{"formula": "Nb12Ge3Sb", "sg": "Fm-3", "xc": "linear response in r2SCAN", "electron-phonon coupling parameter λel-ph": 1.58}